r2SCAN+rVV10 run on Br2 Cs2 I2 Yb1 [I4/mmm] finished: volume = 43.1 A^3/atom
DFT (PBE) run on Y2Os [I4/mcm] finished: volume = 24.6 A^3/atom
DFT (PBE) run on Ba1 Co1 Ge1 Li1(001) surface [P21/m], without spin polarization finished: surface energy σ = 0.33 J m-2
r2SCAN meta-GGA run on Co4 Fe1 Ge2 Mn1 [Amm2], without spin polarization finished: volume = 10.8 A^3/atom
r2SCAN meta-GGA run on LuAlO3 [Pnma] finished: magnetic moment = 0.00 μ_B/atom
r2SCAN meta-GGA run on Cu1 Ge1 P2 [I-42d] finished: volume = 18.6 A^3/atom
VASP (PBEsol) run on BAs doped to 10^18 atoms/cm³ with beryllium and to 10^16 atoms/cm³ with oxygen (grown at 900 °C, anion share 1) finished: common logarithm of the number of holes per cubic centimeter = 17.86, chemical potential excess over saturation = 2.34 eV
VASP (PBEsol, Makov-Payne) run on Se in Al28Ga20N48 finished: depth of the (+1/−1) charge-state transition level = -0.553 eV, U (correlation energy) = 1.20 eV, defect photoionization energy = 0.0876 eV
DFT (PBEsol) run on Al2 Ge1 O6 Sr1 [P-1] finished: mass density = 4.47 g cm⁻³
r2SCAN+rVV10 run on O8 Pb1 Si2 Th1 [I-4m2] finished: mass density = 6.82 g cm⁻³, cohesion energy = 6.24 eV atom⁻¹
DFT (PBE) run on Cs4LiSiO4 [P-4] finished: mass density = 2.27 g cm⁻³, cohesion energy = 3.99 eV atom⁻¹, density of states at the Fermi energy = 0.17 per eV per atom
r2SCAN+rVV10 run on LiTe2O4Cl [P4/mmm] finished: magnetic moment = 0.00 μ_B/atom
Our DFT code (r2SCAN) run on WS2, doped with 10^20.55 cm⁻³ Nb, grown at 1100 °C with anion share 0.8 (remark: an upper limit) finished: log10 of the compensating charge density in cm⁻³ = 12
HSE (33% exact exchange) defect energies in mass-action equations run on GeO2 containing 10^15.5 Al atoms/cm³, grown at 1000 °C and anion richness 1 (0 = anion-poor, 1 = anion-rich) finished: 300 K Fermi level = 0.698 eV, log10 of the compensating charge density in cm⁻³ = 14.92
DFT (PBE) run on C1 N1 Th2 [R-3m] finished: magnetic moment = 0.00 μ_B/atom
Our DFT code (PBEsol) run on TiN: the TiN(001) surface with 2 O, 1 W and 3 H added, structure c9c3b0 finished: E − E_start = -0.18 eV